formula & system & functional & remark & result \\
\hline
interstitial H in amorphous In2O3 & 180-atom sample no. 7 & r2SCAN meta-GGA & a learned potential made the glass; not checked against measurements & mean relative energy of all O-site configurations vs. the lowest-energy structure found, charge +1 0.96 eV; energy scatter (1σ) over all O sites, charge +1 0.40 eV \\
amorphous indium gallium zinc oxide (In:Ga:Zn = 1:2:1 in atomic ratio) with interstitial hydrogen & independent structural model 4 with 171 atoms & r2SCAN meta-GGA & a learned potential made the glass; not checked against measurements & mean relative energy of all O-site configurations vs. the lowest-energy structure found, charge +1 1.24 eV; energy scatter (1σ) over all O sites, charge +1 0.40 eV \\
V_O in a-Ga-Zn-O (Ga:Zn = 2:1) & independent structural model 6 with 168 atoms & r2SCAN meta-GGA & a learned potential made the glass; not checked against measurements & average site energy over all O sites, referenced to the lowest-energy configuration found, q = +2, local relaxation only 1.64 eV; std. dev. of the energy over all O sites, charge +2, locally relaxed structures 0.76 eV \\
V_O in a-In-Ga-O (In:Ga = 1:2) & independent structural model 3 with 180 atoms & r2SCAN meta-GGA & a learned potential made the glass; not checked against measurements & average site energy over all O sites, referenced to the lowest-energy configuration found, q = +2, local relaxation only 1.60 eV; std. dev. of the energy over all O sites, charge +2, locally relaxed structures 0.71 eV \\
amorphous indium gallium zinc oxide (In:Ga:Zn = 1:3:2 in atomic ratio) with interstitial hydrogen & independent structural model 4 with 168 atoms & r2SCAN meta-GGA & a learned potential made the glass; not checked against measurements & mean relative energy of all O-site configurations vs. the lowest-energy structure found, charge +1 0.95 eV; energy scatter (1σ) over all O sites, charge +1 0.42 eV \\
interstitial H in amorphous InGaZnO4 (cooled at 3 K/ps) & 168-atom sample no. 8 & r2SCAN meta-GGA & a learned potential made the glass; not checked against measurements & mean relative energy of all O-site configurations vs. the lowest-energy structure found, charge +1 0.93 eV; energy scatter (1σ) over all O sites, charge +1 0.36 eV \\
amorphous indium gallium zinc oxide (In:Ga:Zn = 2:1:2 in atomic ratio) with interstitial hydrogen & independent structural model 2 with 161 atoms & r2SCAN meta-GGA & a learned potential made the glass; not checked against measurements & mean relative energy of all O-site configurations vs. the lowest-energy structure found, charge +1 0.98 eV; energy scatter (1σ) over all O sites, charge +1 0.38 eV \\
oxygen vacancy in amorphous In–Ga–Zn–O (In:Ga:Zn = 10:1:1) & independent structural model 2 with 177 atoms & r2SCAN meta-GGA & a learned potential made the glass; not checked against measurements & average site energy over all O sites, referenced to the lowest-energy configuration found, q = +2, local relaxation only 1.39 eV; std. dev. of the energy over all O sites, charge +2, locally relaxed structures 0.64 eV \\
oxygen vacancy in amorphous In–Ga–Zn–O (In:Ga:Zn = 2:1:1) & independent structural model 4 with 171 atoms & r2SCAN meta-GGA & a learned potential made the glass; not checked against measurements & average site energy over all O sites, referenced to the lowest-energy configuration found, q = +2, local relaxation only 1.29 eV; std. dev. of the energy over all O sites, charge +2, locally relaxed structures 0.61 eV \\
V_O in a-In-Ga-O (In:Ga = 2:1) & independent structural model 4 with 180 atoms & r2SCAN meta-GGA & a learned potential made the glass; not checked against measurements & average site energy over all O sites, referenced to the lowest-energy configuration found, q = +2, local relaxation only 1.67 eV; std. dev. of the energy over all O sites, charge +2, locally relaxed structures 0.63 eV \\
amorphous indium gallium zinc oxide (In:Ga:Zn = 1:4:1 in atomic ratio) with interstitial hydrogen & independent structural model 3 with 174 atoms & r2SCAN meta-GGA & a learned potential made the glass; not checked against measurements & mean relative energy of all O-site configurations vs. the lowest-energy structure found, charge +1 0.77 eV; energy scatter (1σ) over all O sites, charge +1 0.31 eV \\
oxygen vacancy in amorphous In–Ga–Zn–O (In:Ga:Zn = 1:1:4) & independent structural model 6 with 156 atoms & r2SCAN meta-GGA & a learned potential made the glass; not checked against measurements & average site energy over all O sites, referenced to the lowest-energy configuration found, q = +2, local relaxation only 1.61 eV; std. dev. of the energy over all O sites, charge +2, locally relaxed structures 0.63 eV \\
an O vacancy in amorphous Ga-Zn oxide (Ga:Zn = 5:1) & 174-atom sample no. 4 & r2SCAN meta-GGA & a learned potential made the glass; not checked against measurements & average site energy over all O sites, referenced to the lowest-energy configuration found, q = +2, local relaxation only 1.42 eV; std. dev. of the energy over all O sites, charge +2, locally relaxed structures 0.71 eV \\
oxygen vacancy in amorphous In–Ga–Zn–O (In:Ga:Zn = 3:1:2) & independent structural model 6 with 168 atoms & r2SCAN meta-GGA & a learned potential made the glass; not checked against measurements & average site energy over all O sites, referenced to the lowest-energy configuration found, q = +2, local relaxation only 1.24 eV; std. dev. of the energy over all O sites, charge +2, locally relaxed structures 0.75 eV \\
interstitial H in amorphous In-Ga-Zn oxide (In:Ga:Zn = 2:1:3) & 162-atom sample no. 2 & r2SCAN meta-GGA & a learned potential made the glass; not checked against measurements & mean relative energy of all O-site configurations vs. the lowest-energy structure found, charge +1 0.94 eV; energy scatter (1σ) over all O sites, charge +1 0.41 eV \\
interstitial hydrogen in amorphous indium zinc oxide (In:Zn = 5:1) & independent structural model 5 with 174 atoms & r2SCAN meta-GGA & a learned potential made the glass; not checked against measurements & mean relative energy of all O-site configurations vs. the lowest-energy structure found, charge +1 0.85 eV; energy scatter (1σ) over all O sites, charge +1 0.34 eV \\
V_O in a-In-Ga-O (In:Ga = 3:1) & independent structural model 1 with 180 atoms & r2SCAN meta-GGA & a learned potential made the glass; not checked against measurements & average site energy over all O sites, referenced to the lowest-energy configuration found, q = +2, local relaxation only 1.40 eV; std. dev. of the energy over all O sites, charge +2, locally relaxed structures 0.64 eV \\
V_O in a-In-Zn-O (In:Zn = 1:3) & independent structural model 2 with 153 atoms & r2SCAN meta-GGA & a learned potential made the glass; not checked against measurements & average site energy over all O sites, referenced to the lowest-energy configuration found, q = +2, local relaxation only 1.55 eV; std. dev. of the energy over all O sites, charge +2, locally relaxed structures 0.59 eV \\
interstitial hydrogen in amorphous indium zinc oxide (In:Zn = 1:2) & independent structural model 2 with 156 atoms & r2SCAN meta-GGA & a learned potential made the glass; not checked against measurements & mean relative energy of all O-site configurations vs. the lowest-energy structure found, charge +1 1.00 eV; energy scatter (1σ) over all O sites, charge +1 0.35 eV \\
interstitial hydrogen in amorphous indium zinc oxide (In:Zn = 1:5) & independent structural model 5 with 150 atoms & r2SCAN meta-GGA & a learned potential made the glass; not checked against measurements & mean relative energy of all O-site configurations vs. the lowest-energy structure found, charge +1 0.64 eV; energy scatter (1σ) over all O sites, charge +1 0.30 eV \\
H_i in amorphous Ga2O3 & independent structural model 2 with 180 atoms & r2SCAN meta-GGA & a learned potential made the glass; not checked against measurements & mean relative energy of all O-site configurations vs. the lowest-energy structure found, charge +1 0.80 eV; energy scatter (1σ) over all O sites, charge +1 0.36 eV \\
interstitial H in amorphous In-Ga-Zn oxide (In:Ga:Zn = 5:1:6) & 162-atom sample no. 2 & r2SCAN meta-GGA & a learned potential made the glass; not checked against measurements & mean relative energy of all O-site configurations vs. the lowest-energy structure found, charge +1 0.67 eV; energy scatter (1σ) over all O sites, charge +1 0.37 eV \\
amorphous indium gallium zinc oxide (In:Ga:Zn = 5:1:3 in atomic ratio) with interstitial hydrogen & independent structural model 2 with 168 atoms & r2SCAN meta-GGA & a learned potential made the glass; not checked against measurements & mean relative energy of all O-site configurations vs. the lowest-energy structure found, charge +1 1.20 eV; energy scatter (1σ) over all O sites, charge +1 0.40 eV \\
interstitial hydrogen in amorphous gallium zinc oxide (Ga:Zn = 1:2) & independent structural model 6 with 156 atoms & r2SCAN meta-GGA & a learned potential made the glass; not checked against measurements & mean relative energy of all O-site configurations vs. the lowest-energy structure found, charge +1 0.76 eV; energy scatter (1σ) over all O sites, charge +1 0.33 eV \\
interstitial hydrogen in amorphous indium gallium oxide (In:Ga = 1:5) & independent structural model 2 with 180 atoms & r2SCAN meta-GGA & a learned potential made the glass; not checked against measurements & mean relative energy of all O-site configurations vs. the lowest-energy structure found, charge +1 0.92 eV; energy scatter (1σ) over all O sites, charge +1 0.35 eV \\
interstitial H in amorphous In-Sn oxide (In:Sn = 9:1) & 153-atom sample no. 5 & r2SCAN meta-GGA & a learned potential made the glass; not checked against measurements & mean relative energy of all O-site configurations vs. the lowest-energy structure found, charge +1 0.75 eV; energy scatter (1σ) over all O sites, charge +1 0.37 eV \\
oxygen vacancy in amorphous In–Ga–Zn–O (In:Ga:Zn = 2:3:1) & independent structural model 3 with 174 atoms & r2SCAN meta-GGA & a learned potential made the glass; not checked against measurements & average site energy over all O sites, referenced to the lowest-energy configuration found, q = +2, local relaxation only 1.64 eV; std. dev. of the energy over all O sites, charge +2, locally relaxed structures 0.80 eV \\
amorphous indium gallium zinc oxide (In:Ga:Zn = 1:3:6 in atomic ratio) with interstitial hydrogen & independent structural model 2 with 154 atoms & r2SCAN meta-GGA & a learned potential made the glass; not checked against measurements & mean relative energy of all O-site configurations vs. the lowest-energy structure found, charge +1 0.91 eV; energy scatter (1σ) over all O sites, charge +1 0.33 eV \\
oxygen vacancy in amorphous In–Ga–Zn–O (In:Ga:Zn = 1:1:2) & independent structural model 1 with 162 atoms & r2SCAN meta-GGA & a learned potential made the glass; not checked against measurements & average site energy over all O sites, referenced to the lowest-energy configuration found, q = +2, local relaxation only 1.72 eV; std. dev. of the energy over all O sites, charge +2, locally relaxed structures 0.68 eV \\
amorphous indium gallium zinc oxide (In:Ga:Zn = 3:1:1 in atomic ratio) with interstitial hydrogen & independent structural model 6 with 168 atoms & r2SCAN meta-GGA & a learned potential made the glass; not checked against measurements & mean relative energy of all O-site configurations vs. the lowest-energy structure found, charge +1 0.93 eV; energy scatter (1σ) over all O sites, charge +1 0.40 eV \\
interstitial hydrogen in amorphous indium gallium oxide (In:Ga = 1:1) & independent structural model 5 with 180 atoms & r2SCAN meta-GGA & a learned potential made the glass; not checked against measurements & mean relative energy of all O-site configurations vs. the lowest-energy structure found, charge +1 0.87 eV; energy scatter (1σ) over all O sites, charge +1 0.40 eV \\
V_O in a-Ga-Zn-O (Ga:Zn = 1:5) & independent structural model 4 with 150 atoms & r2SCAN meta-GGA & a learned potential made the glass; not checked against measurements & average site energy over all O sites, referenced to the lowest-energy configuration found, q = +2, local relaxation only 1.50 eV; std. dev. of the energy over all O sites, charge +2, locally relaxed structures 0.60 eV \\